Simulation summary

Q: What does GGA-PBEsol give for B₃CFeMn₃ [Pm, no. 6] (+0.8% isotropic strain within the (001) plane)?
A: The magnetic moment per atom is 0.78 Bohr magnetons per atom.

Task: estimate the r²SCAN result for Cs₆F₂O₈STe [F4̄3m, no. 216] (-1.5% isotropic strain within the (111) plane).
Answer: theoretical min. direct gap 2.948 eV